Computed values

[r²SCAN+rVV10] InGaS3 in P1: electron effective mass at 4° from the normal to the ab plane = 0.32 m₀, effective mass of electrons in the plane perpendicular to that direction = 0.25 m₀